Mo3ReS8 (Imm2), -1.2% uniaxial strain along [100] | PBE+D3(BJ) | N(E) within ~0.4 eV of E$_F$: 0.231 states/eV per atom | elastic strain energy: 1.450 meV atom⁻¹ | axial stress under uniaxial loading (tensile positive): -2.290 GPa